Formula & System & Method & Remark & Transition-state energy relative to the gas-phase reactant [eV] \\
\hline
the reaction Ir(EtCp)(cod)* → Ir(cod)* + (EtCp)* on Ir(111) precovered with 5.0 O per nm² & 1.61 nm² cell, cod: 1,5-cyclooctadiene & optB88-vdW//rev-vdW-DF2 & the same calculation in rev-vdW-DF2 missed its lab check on clean surfaces' barriers; any barrier to entering the layer is left out; the saddle is mainly another motion than the bond's breaking & -0.72 \\
elementary step *SiCl$_3$N(C(CH$_3$)(NCH(CH$_3$)$_2$))(CH(CH$_3$)$_2$) → *iPr-amd + *SiCl$_3$ on NiSi(111) (Ni/Si-terminated) & iPr-amd: N,N'-diisopropylacetamidinate & RPBE//rev-vdW-DF2 & only an estimate, as no saddle converged & 2.64 \\